Calculated properties

AM05 gives SrCuRuGe2 [I-4m2, no. 119] an electronic density of states near the Fermi level (within about 0.2 eV) of 0.626 states/eV per atom. HSEsol+SOC predicts that YCu3P [I4mm, no. 107] has an electronic density of states near the Fermi level (within about 0.2 eV) of 0.288 states/eV per atom.